The reaction Si-H* + ZrCl4 → Si-ZrCl3* + HCl (ligand exchange on a hydrogen-ended surface) on Si(100)-(2×1), with one H on each dimer atom (1.18 nm² cell) was studied in rev-vdW-DF2//r2SCAN+rVV10 (remark: not checked against measurements), where its activation energy from the adsorbed state equals 1.59 eV, its TS energy vs. separated reactants equals 1.16 eV, its ΔE‡_rev (adsorbed products) equals 0.19 eV and its energetic span of the reaction path, desorption included (largest rise from any state to a later one) equals 1.76 eV.
Within r2SCAN+rVV10, the etch step (*O)SiF3 + H2(g) → *OH + SiHF3(g) (H2 breaking the last Si-O back bond; once the site has reacted with 2 HF) on OH-terminated amorphous SiO₂ (4.1 OH nm⁻²) (reacting Si initially has nearest neighbors F at 1.56, 1.57 and 1.57 Å and O at 1.60 Å and loses its bond to the one at 1.60 Å, 1.45 nm² cell) (remark: this method missed its lab check on barriers; one patch of a glass that a learned potential made; one site of one small amorphous model; the surface is metastable, as it has a lower form) is found to have an activation energy from the adsorbed state of 2.39 eV, an ETS (relative to separated reactants) of 2.31 eV and a ΔE‡_rev (adsorbed products → TS) of 1.42 eV.